Computed values

Ru3Nb2Ti (P-3m1) was studied in rev-vdW-DF2, where its density of states within about 0.2 eV of the Fermi energy equals 1.363 states/eV per atom.

SnIn2ZnN4 (Pmm2) was studied in MACE-MPA-0 (machine-learned potential), where its bulk modulus equals 124 GPa.

Substitutional magnesium on the titanium site (MgTi) in orthorhombic TiBaO3 (sublattice concentration 1/8) was studied in r2SCAN, where its a equals 4.004 Å, its unit-cell parameter b equals 5.708 Å, its c equals 5.724 Å, its mean dopant–neighbour distance over the 6 closest atoms equals 2.126 Å and its volumetric strain based on volume per atom equals 0.453 %.

Within PBEsol, the (100) surface of VCaAs2O8 (C2/m) (8.0 Å thick film) is found to have a total magnetic moment per atom of 0.08 μB/atom.

The (100) surface of PtRh (P4/nmm) (10.9 Å thick film) was studied in r2SCAN+SOC, where its vacuum work function equals 4.87 eV.

A neutral antimony-on-arsenic antisite defect (SbAs) (site 2 of 3) in Al6As5Sb (Pmm2) (calculated in a cell of 72 atoms) was studied in DD-RSH-CAM, where its theoretical max. energy gap near EF equals 1.556 eV and its theoretical gap between the highest occupied and lowest unoccupied levels equals 1.556 eV.

Co2RhSc3Ge3 (Amm2) was studied in HISS, where its theoretical VBM–CBM gap equals 0.00 eV.

Within PET-OMat-S (machine-learned potential), La4SrBa3N4Se4 (P1) is found to have a mean atomic volume of 30.1 A^3/atom.

The (110) surface of Zn3CrZr4 (P4/mmm) (11.6 Å thick film) was studied in HSE06, where its theoretical VBM–CBM gap equals 0.00 eV.

Within PBEsol, Cd substituting for Mg (13-fold site) in Mg3Sc4Cu (P4/mmm) (1 in 12) is found to have a density of states within about 0.4 eV of the Fermi energy of 1.060 states/eV per atom.

Within SevenNet-0 (machine-learned potential), Pd3Ti5 (P4/mmm) (remark: doubtful: it relaxed to a cell whose proportions differ from the given one's by over 8%) is found to have an elastic stiffness constant C44 of 20.05 GPa, a Hill-averaged Poisson ratio of 0.437, a vL (polycrystal) of 4.943 km/s, an isotropic aggregate VS of 1.650 km/s and a Debye temperature from elastic wave velocities of 221.1 K.

The (010) surface of BiAlTe3 (P21/m) (12.4 Å film) was studied in r2SCAN, where its surface energy per unit area equals 0.18 J/m2.

Re2SSeTe2 (P-1) was studied in rVV10 (remark: without LO-TO splitting), where its highest phonon wavenumber at q = 0 (without LO–TO splitting) equals 399 cm-1.

Within TM, the (110) surface of antifluorite Rb2O (14.2 Å thick film) is found to have an E_vac − E_CBM of 1.41 eV.

The (110) surface of CoMn2Sb (F-43m) (8.3 Å thick film) was studied in SCAN+rVV10, where its total magnetic moment per atom equals 2.20 μB/atom.

The (110) surface of Ge3Se4 (C2/m) (10.7 Å thick film) was studied in HSE06, where its density of states within about 0.2 eV of the Fermi energy equals 0.136 states/eV per atom.